Simulation summary

Within DFT-HSE06, AgSnY₂ [No. 123] is found to have a density of states within about 0.2 eV of the Fermi energy of 0.760 states/eV per atom, an average band velocity magnitude at EF of 3.310 10⁵ m/s, a Hill-averaged shear modulus GH of 30.92 GPa, a VRH-averaged elastic modulus E of 80.31 GPa, a c11 of 105.6 GPa and a c12 of 37.21 GPa.
Within MACE-MPA-0 (machine-learned potential), As₅B₂GaIn₂ [No. 8] is found to have a cell volume per atom of 21 Å³ per atom.
GaIn₃ [No. 221] (in the unit cell of Mg₃Ga) was studied in DFT-HSE06, where its computed energy band gap equals 0.0 eV.
NbMo7 [I4/mmm] was studied in PET-OMat-S (machine-learned potential), where its lowest zone-centre optic mode frequency (negative when imaginary) equals 140.3 cm⁻¹.
Hf₂Se₃Te₃Ti [No. 156] (under uniaxial strain of +4.5% in the [112̄0] direction, other dimensions fixed) was studied in r²SCAN+D3(BJ), where its density of states within about 0.2 eV of the Fermi energy equals 0.186 states/eV per atom, its E(ε) − E(0) equals 15.16 meV atom⁻¹ and its σ (uniaxial, tension positive) equals 3.989 GPa.
Al₃SnTa₂ [No. 69] was studied in PET-MAD-S 1.6 (machine-learned potential) (remark: without LO-TO splitting), where its highest phonon wavenumber at q = 0 (without LO–TO splitting) equals 330 cm⁻¹.
triiron aluminide [No. 225] ((001)-plane biaxial strain: +2%) was studied in DFT-PBEsol, where its lowest zone-centre optic mode frequency (negative when imaginary) equals 200.2 cm⁻¹.
Within DFT-PBEsol, Ca₂MgS₂Te [No. 15] (remark: doubtful: the cell and its end members may not have kept one structure) is found to have a ΔH_mix relative to Ca₂MgS₃ (Immm) and Ca₂MgTe₃ (Immm) of 54.54 meV atom⁻¹.
In₃P₂Sb [No. 119] (P = 2 GPa) was studied in DFT-PBEsol, where its cell volume per atom equals 27 Å³ per atom.
CGe₃HfSi₃ [No. 25] was studied in mBEEF, where its heat of formation equals 0.1 eV per atom.
Within DFT-PBEsol, cesium hexafluoroosmate(V) [No. 166] (under +2.4% shear between [11̄00] and [112̄0]) (remark: without LO-TO splitting) is found to have a highest phonon wavenumber at q = 0 (without LO–TO splitting) of 664 cm⁻¹.
Cu₃Sn [No. 194] was studied in DFT-HSE06, where its lowest zone-centre optic mode frequency (negative when imaginary) equals 87.04 cm⁻¹.
Within DFT-HSE06, GaLaSeTe [No. 26] is found to have a D_calc of 6.440 g/cm³, a mean distance to the closest neighbouring atom of 2.773 Å, a lattice parameter a of 4.302 Å, a unit-cell edge length b of 6.088 Å, a c-axis length of 8.175 Å and an average Se nearest-neighbor distance of 2.523 Å.
Within DFT-PBEsol, P₂Sb₂SiSnZn₂ [No. 1] is found to have an aggregate compressional wave velocity VP of 4.729 km s⁻¹, a shear sound speed (polycrystalline) of 2.662 km s⁻¹ and a θD^el of 304.4 K.
Within RPA@r²SCAN, PSr [No. 187] is found to have a heat of formation of -1.2 eV per atom.
Within PBEsol+D3(BJ), AsCdSbSn [No. 24] (remark: doubtful: it includes the strain energy of another functional's geometry) is found to have a heat of formation of 0.1 eV per atom.
Ge₄Sn [No. 160] (-1.6% [0001] uniaxial strain) was studied in PET-OMat-S (machine-learned potential) (remark: without LO-TO splitting), where its highest phonon wavenumber at q = 0 (without LO–TO splitting) equals 270 cm⁻¹.
Within DFT-PBEsol, Ir₃MoTi₄ [No. 139] is found to have a heat of formation of -0.8 eV per atom.
Ga₃Ti₄ [No. 191] was studied in DFT-HSE06, where its computed energy band gap equals 0.0 eV.
Ge₃O₈Si [No. 81] was studied in DFT-r2SCAN, where its lowest zone-centre optic mode frequency (negative when imaginary) equals 43.34 cm⁻¹.
Within DFT-PBEsol, CGeSi₂ [No. 156] ((0001)-plane biaxial strain: +1.6%) is found to have a ρ(300 K) of 75 uOhm cm.
Within PET-OMat-S (machine-learned potential), AgMo₂Rh [No. 47] (in the unit cell of Mo₂RhNi) is found to have a lowest zone-centre optic mode frequency (negative when imaginary) of 131.8 cm⁻¹.
Mo2AlRh [Cmmm] was studied in DFT-r2SCAN, where its D_calc equals 9.050 g/cm³, its mean distance to the closest neighbouring atom equals 2.541 Å, its lattice parameter a equals 5.081 Å, its unit-cell edge length b equals 8.558 Å, its c-axis length equals 2.716 Å and its Al-site bond length averaged over the 12 nearest neighbours equals 2.766 Å.
CaCuIrZn [No. 160] was studied in MACE-MPA-0 (machine-learned potential), where its heat of formation equals -0.2 eV per atom.
Cd₂K₂Li₂SSe₃ [No. 5] (in the unit cell of Rb₂Li₂Cd₂Se₃S) was studied in DFT-r2SCAN, where its lowest zone-centre optic mode frequency (negative when imaginary) equals 41.16 cm⁻¹, its average ε∞ equals 4.440 and its mean long-wavelength refractive index equals 2.107.
Al₂GaV₃Zn₆ [No. 12] (P = 6 GPa) was studied in BEEF-vdW, where its cell volume per atom equals 14 Å³ per atom.
Within DFT (LDA), Mo2RhCu [P4/mmm] (remark: doubtful: it includes the strain energy of another functional's geometry) is found to have a heat of formation of 0.1 eV per atom.
Within SevenNet-0+D3(BJ) (machine-learned potential), CaF₁₀SrTi₂ [No. 5] is found to have a heat of formation of -3.5 eV per atom.
GeW₂ [No. 164] was studied in BEEF-vdW, where its cell volume per atom equals 16 Å³ per atom.
Within DFT-PBEsol, La2O [P4/mmm] is found to have a density of states within about 0.2 eV of the Fermi energy of 0.945 states/eV per atom, an average band velocity magnitude at EF of 4.248 10⁵ m/s, a free-carrier plasma energy averaged over all directions of 5.676 eV, a Drude ħω_p (ab-plane component) of 5.620 eV, a c-axis Drude plasma frequency of 5.786 eV and an orientation-averaged ρλ product of 8.577 10⁻¹⁶ Ω m².
Within TASK, Y2In3Ga3N8 [P3m1] is found to have an electron effective mass of 0.21 m0.
Within LDA (VWN), CoNb₄PdTi₆ [No. 139] (remark: doubtful: it includes the strain energy of another functional's geometry) is found to have a ΔH_mix relative to Ti₃Nb₂Pd (P4/mmm) and Ti₃Nb₂Co (P4/mmm) of 16.48 meV atom⁻¹.